{"formula": "erbium-doped HfO₂ in the polar Pca2_1 phase, Er on 12.5% of cation sites with compensating V_O on 3.12% of O sites", "case": "stress-free, Hf₂₈Er₄O₆₂ SQS supercell, one configuration", "xc": "r2SCAN", "remark": "not checked against measurements", "unit-cell edge length a [Å]": 5.259, "b-axis length [Å]": 5.065, "c-axis lattice parameter [Å]": 5.119}